{"formula": "Cd3Mg2Se5", "sg": "Cm", "case": "Sb(Se) defect (site 1 of 5), 1 in 15", "xc": "r2SCAN", "a [Å]": 14.36, "cell parameter along the b axis [Å]": 4.245, "lattice constant c [Å]": 10.62, "mean dopant-site bond length (CN = 4) [Å]": 2.787, "per-atom volume change ΔV/V0 [%]": 1.515}
{"formula": "Ga7Ni5Sc", "sg": "Imm2", "case": "Si(Ga) defect (next to 7 Ga, 6 Ni and 1 Sc), 7.14% Si", "xc": "r2SCAN", "a [Å]": 4.988, "cell parameter along the b axis [Å]": 8.466, "lattice constant c [Å]": 8.223, "mean dopant-site bond length (CN = 14) [Å]": 2.799, "per-atom volume change ΔV/V0 [%]": -0.606}
{"formula": "CdCu2SiS2Te2", "sg": "Fmm2", "xc": "r2SCAN", "a [Å]": 8.195, "cell parameter along the b axis [Å]": 8.265, "lattice constant c [Å]": 11.01, "volumetric mass density [g/cm3]": 5.230, "average nearest-neighbour interatomic distance [Å]": 2.357, "closest atom–atom distance [Å]": 2.176}
{"formula": "gray As", "case": "under +2.4% of biaxial strain in the (0001) plane", "xc": "rev-vdW-DF2", "a [Å]": 3.907, "observed": "unstrained As (trigonal, R-3m): a = 3.76, c = 10.548 Å"}
{"formula": "Sr6Sb3O2", "sg": "I4/mmm", "xc": "r2SCAN", "a [Å]": 4.999, "lattice constant c [Å]": 26.61, "volumetric mass density [g/cm3]": 4.610, "average nearest-neighbour interatomic distance [Å]": 2.738, "closest atom–atom distance [Å]": 2.422}
{"formula": "HgB2SnO6", "sg": "R-3", "xc": "r2SCAN", "a [Å]": 4.909, "lattice constant c [Å]": 15.96, "volumetric mass density [g/cm3]": 6.534, "average nearest-neighbour interatomic distance [Å]": 1.548, "average nearest-neighbor distance around B (CN = 3) [Å]": 1.378}
{"formula": "D024 Pd3Ti", "case": "Na(Ti) defect (site 2 of 2), 1 in 12", "xc": "r2SCAN", "a [Å]": 5.525, "lattice constant c [Å]": 8.971, "mean dopant-site bond length (CN = 12) [Å]": 2.820, "per-atom volume change ΔV/V0 [%]": 0.445}
{"formula": "AlY3O", "sg": "R-3m", "case": "Fe(Al) defect, 1 in 7", "xc": "r2SCAN", "a [Å]": 6.677, "lattice constant c [Å]": 8.178, "mean dopant-site bond length (CN = 12) [Å]": 3.306, "per-atom volume change ΔV/V0 [%]": 0.131}
{"formula": "PtRh2Y5", "sg": "Fmmm", "xc": "r2SCAN", "a [Å]": 10.45, "cell parameter along the b axis [Å]": 10.45, "lattice constant c [Å]": 13.93}
{"formula": "SnGeSSe", "sg": "Pm", "case": "Bi(Ge) defect (next to 2 S and 1 Se), 25% Bi", "xc": "r2SCAN+rVV10", "a [Å]": 4.466, "cell parameter along the b axis [Å]": 3.945, "lattice constant c [Å]": 11.24, "mean dopant-site bond length (CN = 3) [Å]": 2.904, "per-atom volume change ΔV/V0 [%]": 2.712}
{"formula": "La3Te4", "sg": "I-43d", "case": "Se substituting for Te, 1 in 16", "xc": "r2SCAN", "a [Å]": 9.683, "mean dopant-site bond length (CN = 9) [Å]": 3.417, "per-atom volume change ΔV/V0 [%]": -1.051}
{"formula": "ZnN6", "sg": "C2", "case": "P(Zn) defect, 12.5% P", "xc": "r2SCAN", "a [Å]": 11.41, "cell parameter along the b axis [Å]": 5.607, "lattice constant c [Å]": 7.267, "mean dopant-site bond length (CN = 4) [Å]": 2.157, "per-atom volume change ΔV/V0 [%]": 3.107}
{"formula": "Sn2Pd3Au2", "sg": "C2/m", "case": "Cd(Au) defect, 1 in 8", "xc": "r2SCAN", "a [Å]": 8.871, "cell parameter along the b axis [Å]": 4.163, "lattice constant c [Å]": 6.846, "mean dopant-site bond length (CN = 12) [Å]": 3.002, "per-atom volume change ΔV/V0 [%]": 1.136}
{"formula": "Zn3MgSe2Te2", "sg": "P3m1", "xc": "r2SCAN", "a [Å]": 4.207, "lattice constant c [Å]": 13.97}
{"formula": "hexagonal RuScSi", "case": "Sn(Si) defect (9-fold site), 1 in 9", "xc": "r2SCAN", "a [Å]": 6.955, "lattice constant c [Å]": 3.371, "mean dopant-site bond length (CN = 9) [Å]": 2.779, "per-atom volume change ΔV/V0 [%]": 2.196}
{"formula": "CsBC4N4", "sg": "C2/c", "case": "Ge(B) defect, 1 in 4", "xc": "r2SCAN", "a [Å]": 10.48, "cell parameter along the b axis [Å]": 15.32, "lattice constant c [Å]": 7.359, "mean dopant-site bond length (CN = 4) [Å]": 1.907, "per-atom volume change ΔV/V0 [%]": 2.764}